First-principles data

[rev-vdW-DF2] CH3C(C)O adsorbed on Rh(111): net adsorbate charge (Bader partitioning of the electron density) = -0.55 e, work-function difference between the surface with and without the adsorbate, one adsorbate per 1.01 nm² = -0.35 eV, top harmonic vibrational frequency of the adsorbed species = 3042 cm-1
[PBE0-D3(BJ)] gaseous ZnCl(O2CH): permanent electric dipole moment = 2.46 D, energy of the highest occupied molecular orbital = -8.79 eV, calculated ΔE_HOMO-LUMO = 7.54 eV, ZPE correction to the electronic energy = 65.5 kJ/mol, absolute entropy at 298 K (standard state) = 327 J/(mol K), harmonic frequency of the strongest IR band = 1614 cm-1